DFT results

crystal, system, theory, central atom–ligand distance d(Re–H) [Å], smallest H–Re–H valence angle [deg], ∠(H–Re–H)_max [deg]
gaseous ReH4⁻, "quintet, anion of: rhenium tetrahydride", ωB97X-D3(BJ), 1.774, 92, 155